DFT results

At the DFT-PBE level, Au3Ag2Sr in Cmmm shows an average distance d_avg from Au to the 6 nearest atoms of 2.863 Å.

At the DFT-PBE level, the (11-20) surface of ordered Cd0.5Hg0.5S0.5Te0.5 in R3m (8.7-Å-thick slab) shows a conduction band minimum below the vacuum level of 4.40 eV.

According to DFT-PBE, the (11-20) surface of AlGa2Sb3 in P3m1 (6.6-Å-thick slab) has an average distance from each atom to its closest neighbor of 2.688 Å, a vertical distance between the film's topmost and bottommost nuclei of 4.930 Å and a minimum interatomic distance of 2.675 Å.

At the WC level, Y2O3 in R-3c (remark: doubtful: it includes the strain energy of another functional's geometry) shows a ΔEf of -3.62 eV atom⁻¹. Experiment gives Y2O3 (cubic, Ia-3) a formation enthalpy of -1905 kJ/mol, or -3.949 eV/atom (298 K).

At the r2SCAN+D3(BJ) level, CdO in Fm-3m (remark: doubtful: the gap is so narrow that the bands may be crossed or inverted) shows a theoretical min. direct gap of 1.330 eV. In the lab, CdO (Fm-3m) shows a smallest direct gap of 2.3 eV (rocksalt, optical band gap).

According to DFT-PBE, Ga2AlIn3P3As3 in P31m (remark: doubtful: the gap is so narrow that the bands may be crossed or inverted) has a theoretical min. direct gap of 0.050 eV.

At the DFT-PBEsol level, the (100) surface of TiNiGe2 in Pmn21 (3.9 Å film) shows a density of states within about 0.2 eV of the Fermi energy of 0.628 states/eV per atom.

At the PBEsol+D3 level, a 2D form of InSe in R3m (1-layer-thick film) shows a reciprocal of the direction-averaged inverse hole effective mass of 3.751 m₀.

According to DFT-PBE, the (11-20) surface of ordered K0.8Na0.2Cl in R-3m (8.8-Å-thick slab) has an E_vac − E_VBM of 5.91 eV.

According to SevenNet-0 (machine-learned potential), PdCo in R-3m has an atomic volume of 13.5 Å3/atom.

According to DFT-PBEsol, a neutral In vacancy in InSc2YN4 in P2/m (supercell of 32 atoms) has a mean radial shift ⟨Δr⟩ of the defect's first neighbours (negative if inward) of 0.124 Å and a largest atomic shift in the host crystal of 0.135 Å.

According to vdW-DF-C09, InCdNb6 in Pm-3 has an atomic volume of 18.2 Å3/atom.